Within r²SCAN, the (110) surface of In8As7P in F-43m (remark: on the In4As3P side of (110), C next to In, H to As) is found to have a r2SCAN activation energy for dissociation of adsorbed CH4 of 1.98 eV, a r2SCAN CH4(g) dissociative chemisorption barrier of 1.874 eV, a r²SCAN co-adsorption energy of adjacent CH4 fragments of 0.97 eV and a transition-state (TS) energy for CH4 splitting at the r2SCAN level of 1.87 eV.
the (102) tetragonal CuMg2InS4 surface in I-42m was studied in r²SCAN (remark: on (102), C next to In, H to S), where its r2SCAN activation energy for dissociation of adsorbed CH4 equals 1.74 eV, its r2SCAN CH4(g) dissociative chemisorption barrier equals 1.507 eV, its r²SCAN co-adsorption energy of adjacent CH4 fragments equals 0.32 eV and its transition-state (TS) energy for CH4 splitting at the r2SCAN level equals 1.51 eV.
Within r²SCAN, the (011) orthorhombic CaPtZn2 surface in Pnma (remark: on (011), C next to Ca, H to Ca and Pt) is found to have a r2SCAN activation energy for dissociation of adsorbed CH4 of 1.50 eV, a r2SCAN CH4(g) dissociative chemisorption barrier of 1.321 eV and a transition-state (TS) energy for CH4 splitting at the r2SCAN level of 1.32 eV.
the (001) tetragonal CdAsP surface in P43212 was studied in r²SCAN (remark: on (001), C next to Cd, H to Cd and P), where its r2SCAN activation energy for dissociation of adsorbed CH4 equals 2.07 eV, its r2SCAN CH4(g) dissociative chemisorption barrier equals 1.958 eV and its transition-state (TS) energy for CH4 splitting at the r2SCAN level equals 1.96 eV.
Within r²SCAN, the (211) surface of Y2Ru in I4/mcm (remark: on (211), C next to Y, H to Ru and Y) is found to have a r2SCAN activation energy for dissociation of adsorbed CH4 of 0.84 eV, a r2SCAN CH4(g) dissociative chemisorption barrier of 0.686 eV, a r²SCAN co-adsorption energy of adjacent CH4 fragments of -0.81 eV and a transition-state (TS) energy for CH4 splitting at the r2SCAN level of 0.69 eV.
Within r²SCAN, the (001) surface of GdOs2Al2B in P4/mmm (remark: on (001), next to Gd) is found to have a r2SCAN activation energy for dissociation of adsorbed CH4 of 0.77 eV, a r2SCAN CH4(g) dissociative chemisorption barrier of 0.548 eV and a transition-state (TS) energy for CH4 splitting at the r2SCAN level of 0.55 eV.
The (010) surface of CuGaTeS in Cc was studied in r²SCAN (remark: on (010), C next to Ga, H to Ga and S), where its r2SCAN activation energy for dissociation of adsorbed CH4 equals 1.91 eV, its r2SCAN CH4(g) dissociative chemisorption barrier equals 1.83 eV and its transition-state (TS) energy for CH4 splitting at the r2SCAN level equals 1.83 eV.
The (101) surface of Si3C in P-4m2 was studied in r²SCAN (remark: on the SiC side of (101), C next to Si, H to C and Si), where its r2SCAN activation energy for dissociation of adsorbed CH4 equals 1.35 eV, its r2SCAN CH4(g) dissociative chemisorption barrier equals 1.288 eV and its transition-state (TS) energy for CH4 splitting at the r2SCAN level equals 1.29 eV.
the (111) orthorhombic Sr2PtZn3 surface in Fmmm was studied in r²SCAN (remark: on (111), C next to Sr, H to Pt and Sr), where its r2SCAN activation energy for dissociation of adsorbed CH4 equals 1.37 eV, its r2SCAN CH4(g) dissociative chemisorption barrier equals 1.233 eV and its transition-state (TS) energy for CH4 splitting at the r2SCAN level equals 1.23 eV.
Within r²SCAN, the (0001) rhombohedral Cs5AuBi2 surface in R-3m (remark: on (0001), C next to Cs, H to Bi and Cs) is found to have a r2SCAN activation energy for dissociation of adsorbed CH4 of 1.77 eV, a r2SCAN CH4(g) dissociative chemisorption barrier of 1.675 eV, a r²SCAN co-adsorption energy of adjacent CH4 fragments of 1.54 eV and a transition-state (TS) energy for CH4 splitting at the r2SCAN level of 1.68 eV.
The (10-11) surface of Ca2Zn17 in R-3m was studied in r²SCAN (remark: on (10−11), next to Ca and Zn), where its r2SCAN activation energy for dissociation of adsorbed CH4 equals 1.94 eV, its r2SCAN CH4(g) dissociative chemisorption barrier equals 1.721 eV, its r²SCAN co-adsorption energy of adjacent CH4 fragments equals 0.55 eV and its transition-state (TS) energy for CH4 splitting at the r2SCAN level equals 1.72 eV.
the (010) orthorhombic HfPtZn2 surface in Cmcm was studied in r²SCAN (remark: on (010), C next to Zn, H to Pt and Zn), where its r2SCAN activation energy for dissociation of adsorbed CH4 equals 1.76 eV, its r2SCAN CH4(g) dissociative chemisorption barrier equals 1.696 eV and its transition-state (TS) energy for CH4 splitting at the r2SCAN level equals 1.70 eV.
the (100) tetragonal MgTi3N4 surface in I4/mmm was studied in r²SCAN (remark: on (100), C next to Ti, H to N and Ti), where its r2SCAN activation energy for dissociation of adsorbed CH4 equals 1.32 eV, its r2SCAN CH4(g) dissociative chemisorption barrier equals 1.226 eV and its transition-state (TS) energy for CH4 splitting at the r2SCAN level equals 1.23 eV.
Within r²SCAN, the (110) surface of Nb3Te in Pm-3n (remark: on (110), next to Nb) is found to have a r2SCAN activation energy for dissociation of adsorbed CH4 of 0.66 eV, a r2SCAN CH4(g) dissociative chemisorption barrier of 0.429 eV, a r²SCAN co-adsorption energy of adjacent CH4 fragments of -0.70 eV and a transition-state (TS) energy for CH4 splitting at the r2SCAN level of 0.43 eV.
Within r²SCAN, the (100) cubic triniobium tin surface (remark: on (100), next to Nb) is found to have a r2SCAN activation energy for dissociation of adsorbed CH4 of 0.27 eV, a r2SCAN CH4(g) dissociative chemisorption barrier of 0.036 eV, a r²SCAN co-adsorption energy of adjacent CH4 fragments of -1.61 eV and a transition-state (TS) energy for CH4 splitting at the r2SCAN level of 0.04 eV.
Within r²SCAN, the (0001) hexagonal Ba5In2Al3Sn surface in P-6m2 (remark: on the Ba side of (0001), C next to Ba, H to Ba and In) is found to have a r2SCAN activation energy for dissociation of adsorbed CH4 of 1.49 eV, a r2SCAN CH4(g) dissociative chemisorption barrier of 1.37 eV, a r²SCAN co-adsorption energy of adjacent CH4 fragments of 0.61 eV and a transition-state (TS) energy for CH4 splitting at the r2SCAN level of 1.37 eV.